{"formula": "otherwise clean Si0.75Ge0.25(001)-2×1", "case": "reaction Cl* + H* → HCl(g) (recombinative desorption) at the two atoms of one dimer (Si-Cl and Si-H), 2.41 nm² cell", "xc": "HSE06-D3(BJ)//r2SCAN+rVV10", "remark": "r2SCAN+rVV10 missed its lab check on barriers; a higher saddle may lie on the way; one random arrangement of the alloy; the saddle may be that of another motion; the surface rearranged as it relaxed", "E_a [eV]": 2.46, "reverse barrier from an intermediate [eV]": 0.92, "maximum uphill energy along the full pathway through desorption, from any state to any later one [eV]": 2.80}
{"formula": "Si(100)-2×1 surface with one NH₂ and one H per dimer and all NH₂ groups aligned on one side of the row", "case": "reaction N-H* + AlMe3 → N-AlMe2* + CH4 (first ligand exchange), in-plane supercell area of 1.18 nm²", "xc": "HSE06-D3(BJ)//r2SCAN+rVV10 with a CCSD(T) cluster correction", "remark": "r2SCAN+rVV10 missed its lab check on barriers", "E_a (from the adsorbed state) [eV]": 1.30, "barrier height measured from the separated reactants [eV]": -0.13, "backward activation energy from the adsorbed product complex [eV]": 1.42}
{"formula": "Si0.5Ge0.5(100)-(2×1), with one F on each dimer atom", "case": "etch step (*Ge)(*GeF)(*Si)SiF + HF(g) → (*Ge)(*GeF)SiF2 + *SiH (HF breaking the Si-Si back bond), at the Si that starts bonded to F at 1.59, Si at 2.35, Ge at 2.39 and Ge at 2.47 Å, whose 2.35 Å bond breaks, 1.22 nm² cell", "xc": "HSE06-D3(BJ)//r2SCAN+rVV10", "remark": "r2SCAN+rVV10 missed its lab check on barriers; one random arrangement of the alloy", "energy barrier from the adsorbed reactants to the transition state [eV]": 1.75, "energy of the transition state with respect to the infinitely separated reactants [eV]": 1.28, "reverse barrier height [eV]": 1.96}
{"formula": "OH-terminated α-cristobalite SiO₂(101), 4.9 single SiOH/nm²", "case": "reaction O-Si(OEt)3* → O-Si(OH)(OEt)2* + CH2=CH2 (alkene elimination; following O-H* + Si(OEt)4 → O-Si(OEt)3* + EtOH; the grafted Si is bonded to one O of the surface), A = 1.63 nm² per surface cell", "xc": "r2SCAN+rVV10", "remark": "not checked against measurements", "E_a [eV]": 2.09, "backward barrier from the adsorbed products [eV]": 1.40}
{"formula": "amorphous HfO₂ with 6.7 OH/nm²", "case": "reaction O-H* + Hf(OtBu)4 → O-Hf(OtBu)3* + tBuOH (Hf(OtBu)4 = tetrakis(tert-butoxo)hafnium) at a full inhibitor layer of aniline (bound by aniline + OH* → C6H6N* + H2O; 4.2 per nm²), A = 1.19 nm² per cell", "xc": "optB88-vdW//r2SCAN+rVV10", "remark": "not checked against measurements; a surface atom is drawn up, over an unknown barrier; an unconfirmed saddle; crowded by its periodic images; one patch of a glass that a learned potential made", "E_a from the adsorbed state [eV]": 2.28}
{"formula": "otherwise unpassivated Ge(001)-(2×1)", "case": "reaction SiH2* → Si* + H2(g) (elimination from an adsorbed fragment; the group's H leaves with one of its own H atoms) bridging the two atoms of one dimer (Ge and Ge), A = 2.56 nm² per surface cell", "xc": "rev-vdW-DF2//r2SCAN+rVV10", "remark": "not checked against measurements; a higher saddle may lie on the way; the saddle covers only part of the step", "E_a [eV]": 1.57, "backward barrier from the adsorbed products [eV]": 0.60}
{"formula": "β-Si3N4(0001) with 6.0 NH2 and 6.0 NH per nm²", "case": "etch step (*N)2(*NH)Si(SH) + H2O(g) → (*N)2Si(OH)(SH)···*NH2 (H2O adding across the Si-N back bond (to *NH)), 1.50 nm² cell", "xc": "r2SCAN+rVV10", "remark": "this method missed its lab check on barriers", "energy barrier from the adsorbed reactants to the transition state [eV]": 1.81, "energy of the transition state with respect to the infinitely separated reactants [eV]": 1.36, "reverse barrier height [eV]": 0.67}
{"formula": "bare Ru(0001)", "case": "reaction C6H6N* + H2O → aniline + OH* at a full inhibitor layer of aniline (bound by aniline → C6H6N* + ½ H2; 1.9 per nm²), 1.57 nm² cell", "xc": "r2SCAN+rVV10", "remark": "this method missed its lab check on layers' densities and losses", "E_a from the adsorbed state [eV]": 0.08, "energy of the transition state with respect to the separated reactants [eV]": -0.90, "ΔE_r for forming the adsorbed products from the non-interacting reactants [eV]": -1.00, "ΔE_r for non-interacting reactants going to non-interacting products [eV]": 2.12, "ΔE_rxn (separated reactants → separated products, surface annealed) [eV]": 1.93, "energy required to desorb the gaseous product [eV]": 3.12}
{"formula": "hydroxylated anatase TiO₂(001) (4.7 terminal OH nm⁻²)", "case": "reaction O-H* + ZnEt2 → O-ZnEt* + C2H6 (first ligand exchange), A = 1.28 nm² per surface cell", "xc": "HSE06-D3(BJ)//r2SCAN+rVV10", "remark": "r2SCAN+rVV10 missed its lab check on barriers", "activation barrier from the adsorbed state [eV]": 0.37, "E_TS − E(separated reactants) [eV]": -0.39, "backward barrier from the adsorbed products [eV]": 1.67, "maximum uphill energy along the full pathway through desorption, from any state to any later one [eV]": 0.37}
{"formula": "P-doped amorphous SiO2 (PSG) with eight Si atoms for every P atom (simulation cell Si₃₂P₄O₇₄)", "case": "reaction P=O + NH3 → P(NH2)-OH of one molecule with one P=O bond, at one 1.45 Å bond picked for a low transition state and for a low product, with the attacked P bonded to 4 O, and the double bond's O to 1 P", "xc": "r2SCAN+rVV10", "remark": "barely checked against measurements; the glass is a bond-switching model; other bonds change too; probably about 0.2 eV too low, to judge by coupled cluster on molecules; includes the molecule's move from another atom, where it may react more easily", "activation energy relative to the molecule's lowest-energy state next to the bond [eV]": 2.00}
{"formula": "bare alpha-Al₂O₃(0001)", "case": "ligand transfer O* + SiF4 → O-SiF3* + F*, which hands F to a top Al atom (originally bonded to 3 O), surface area of 1.37 nm² per cell", "xc": "RPBE//r2SCAN+rVV10", "remark": "not checked against measurements; the saddle may be that of another motion", "intrinsic activation energy (relative to the adsorbed reactant) [eV]": 0.34, "E_TS − E_separated reactants [eV]": -0.86, "activation energy of the reverse reaction [eV]": 1.22}
{"formula": "H-passivated GaN(0001)", "case": "reaction GeH4(g) + H* → GeH3* + H2(g) (exchange with a surface group; the molecule's H atom bonds to the surface group's H atom, and the rest of the molecule stays on the surface) at a surface Ga atom, θ_H = 0.75 ML, cell area 1.05 nm²", "xc": "HSE06-D3(BJ)//r2SCAN+rVV10", "remark": "not checked against measurements", "activation barrier from the adsorbed state [eV]": 1.39, "E_TS − E(separated reactants) [eV]": 0.65, "backward barrier from the adsorbed products [eV]": 1.46}
{"formula": "amorphous Ta₂O₅ with 4.7 OH/nm²", "case": "reaction C5H13O2Si* + H2O → C5H14O3Si + H* at a full inhibitor layer of trimethoxy(propyl)silane (bound by Si(nPr)(OMe)3 + H* → SiC5H13O2* + CH4O; 1.6 per nm²), A = 1.27 nm² per cell", "xc": "rev-vdW-DF2//r2SCAN+rVV10", "remark": "r2SCAN+rVV10 missed its lab check on layers' densities and losses; one patch of a glass that a learned potential made; other bonds change too; the slab has a lower form", "E_a from the adsorbed state [eV]": 2.47, "energy of the transition state with respect to the separated reactants [eV]": 1.97, "ΔE_r for forming the adsorbed products from the non-interacting reactants [eV]": -0.10, "ΔE_r for non-interacting reactants going to non-interacting products [eV]": 1.37, "energy required to desorb the gaseous product [eV]": 1.46}